Within PBEsol, neutral V_Ru in FeRuTe4 (space group P2/m, No. 10) (24-atom simulation cell) (remark: doubtful: the moment doesn't fit the electron count, so bands are partly filled on this k-mesh) is found to have a calculated electronic gap between occupied and empty levels of 0.000 eV. Within PBEsol, neutral As_Al (site 5 of 5) in Al5As3Sb2 (space group R3m, No. 160) (40-atom simulation cell) is found to have a calculated electronic gap between occupied and empty levels of 0.175 eV.